DFT (PBEsol) gives the nickel copper germanide Ni6CuGe (P-6m2) (+3% [1-100] uniaxial strain, lateral dimensions fixed) an average nearest-neighbor distance of 2.471 Å, a shortest Ge nearest-neighbour distance of 2.484 Å and a largest Ge–ligand distance in the first coordination shell of 2.545 Å.